Calculated properties

## Cu₂GeSeTe₂ in Imm2, (100) face, 6.4 Å film
GGA-PBEsol results
work function Φ: 4.67 eV

## Ti₂ZrTe₆ in P-31m
r2SCAN+rVV10 results
V/N: 28.7 A^3/atom

## OsRuSrO₆ in P312
HSE results
remark: doubtful
calculated largest energy gap near the Fermi level: 1.405 eV
calculated HOMO-LUMO gap: 1.405 eV
highest spin moment of any atom: 1.515 μB

## In₃Zr in I4/mmm, (100) face, 8.4 Å film
DFT-LDA results
remark: doubtful: it includes the strain energy of another functional's geometry
γ_surf: 1.39 J/m2

## delafossite CuAlO2 in R-3m, As substituting for Al, 1 in 7
HISS results
calculated largest energy gap near the Fermi level: 3.971 eV
calculated HOMO-LUMO gap: 3.971 eV

## IrTiSi in P-62m
MS-PBEl results
density of electronic states g(E) within roughly 0.4 eV on either side of the Fermi level: 0.592 states/eV per atom

## Ga₃NiIr₄Y₂ in C222, substitutional aluminum impurity at the gallium site (4-fold site), 1 in 9
r²SCAN results
density of electronic states g(E) within roughly 0.4 eV on either side of the Fermi level: 0.617 states/eV per atom

## In₃CuCo in P3m1, substitutional aluminum impurity at the indium site (next to 3 Co and 3 Cu), 1 in 18
r²SCAN results
density of electronic states g(E) within roughly 0.4 eV on either side of the Fermi level: 0.396 states/eV per atom

## WPt2Ge3 in Pmc21, neutral Pt-on-Ge antisite (next to 2 Pt and 4 W), 24-atom cell, from the pure elements
r²SCAN results
ΔEf: 1.42 eV

## Ca2Zn3In in Cm, Ga substituting for In, 1 in 4
r2SCAN+SOC results
density of electronic states g(E) within roughly 0.4 eV on either side of the Fermi level: 0.437 states/eV per atom

## Ni₂TiLaGe₂ in P-3m1
TASK results
density of electronic states g(E) within roughly 0.2 eV on either side of the Fermi level: 0.522 states/eV per atom

## In3BN4 in P-43m, neutral H interstitial, 64-atom cell, from the pure elements
GGA-PBEsol results
ΔEf: -0.54 eV

## RuYSi in P4/nmm, substitutional palladium impurity at the ruthenium site, 1 in 8
HSE results
ΔE_sub: -0.20 eV

## ordered ScSbSe₁.₅Te₁.₅, 2D slab
HSE results
remark: doubtful
IP: 5.32 eV

## W₂InKO₈ in P-3m1, neutral vacant oxygen site (1-fold site), 36-atom cell
HSE results
calculated HOMO-LUMO gap: 3.210 eV

## BaCu2GaS4 in I-42m, neutral C interstitial, 32-atom cell
r²SCAN results
density of electronic states g(E) within roughly 0.4 eV on either side of the Fermi level: 0.327 states/eV per atom